Calculated properties

- 2H-tungsten diselenide, Ti-for-W substitution: HSE06 (remark: shallow levels aren't counted) highest stable charge 0 e, lowest stable charge -2 e
- Nb₂O₇PbTl₂ (space group C2/m, no. 12): r2SCAN+rVV10 formation energy -2.18 eV per atom
- diamond cubic silicon (space group Fd-3m, no. 227), N–In complex (N_Si–In_Si): HSE06 binding energy (positive if they attract) (Fermi level at the valence band's top) 1.62 eV, binding energy (positive if they attract) (Fermi level at mid-gap) 1.65 eV, binding energy (positive if they attract) (Fermi level at the conduction band's bottom) 0.86 eV, binding energy (positive if they attract) (between neutral defects) 2.09 eV
- RbIn2TaBr8 (space group P2/m): r2SCAN+rVV10 volume 34.1 Å³ per atom
- BaAs2O6 (space group C2/c), (010) surface, ending in 2 O over As: r2SCAN tensile surface stress averaged over directions 1.6 N/m
- Cu2HgSiTe3Se (space group Cm), (010) surface, ending in CuTe over HgSiTeSe, from the bulk band edges: HSE06 ionization energy 5.48 eV
- PtF₄ (platinum tetrafluoride) (space group Fdd2, no. 43), F vacancy defect, 16b site (0.12, 0.09, 0.78), under growth conditions most favorable to the defect: r2SCAN with HSE06 band edges (remark: further charges may be stable) formation energy with Fermi level in mid gap 0.52 eV
- AgLa₂Sn₂(20-1) surface (space group C2/m, no. 12), La termination above Sn, La and Sn: r2SCAN tensile surface stress averaged over directions 0.4 N/m
- Ca5GeSe6 (space group C2/m), (111) surface, ending in Ca2Se2 over CaGeSe2, from the bulk band edges: r2SCAN+rVV10 ionization energy 4.82 eV
- CdCsHoTe₃ (space group Cmcm, no. 63), In-for-Cd substitution, Δμ at the growth limit of lowest defect ΔHf: r2SCAN+rVV10 with HSE06 band edges formation energy with Fermi level at valence band top (charge +1) -0.73 eV, formation energy with Fermi level at valence band top (charge -1) 2.57 eV
- cubic dizirconium carbide (space group Fd-3m, no. 227): r2SCAN formation energy -0.74 eV per atom
- tetragonal stannous oxide (space group P4/nmm, no. 129), interstitial Na diffusion, +1 charge state: HSE06 migration barrier (within the (0 0 1) plane) 0.50 eV